Calculated properties

According to r2SCAN+rVV10, F-covered AlN(10-10) at a coverage of 2.2 F atoms/nm², starting from the clean surface (periodic surface cell, 0.93 nm² in area) (remark: from a provisional projection) has a mean F-Al ICOHP for added F bonded to 1 Al of -7.75 eV and a ⟨ICOBI⟩(F–Al), added F, CN_Al = 1 of 0.63. At the r2SCAN+rVV10 level, HF-adsorbed a-Al<sub>2</sub>O<sub>3</sub> (0.9 HF/nm², initially bare surface) (periodic surface cell, 1.11 nm² in area) (remark: a rebuilt layer, which a real surface needn't reach; from a provisional projection; one patch of a glass that a learned potential made) shows a mean F-Al ICOHP for added F bonded to 1 Al of -7.61 eV and a ⟨ICOBI⟩(F–Al), added F, CN_Al = 1 of 0.65. At the r2SCAN+rVV10 level, initially bare Al(111), after adsorbing 7.3 F per nm² (0.83 nm² cell) (remark: a rebuilt layer, which a real surface needn't reach; from a provisional projection) shows a bond-averaged F–Al ICOHP for added F with 2-fold Al coordination and at least one bonded Al more than 0.6 Å above it of -4.57 eV and an avg. F-Al ICOBI bond order (added F bonded to 2 Al, ≥1 of them over 0.6 Å above it) of 0.36.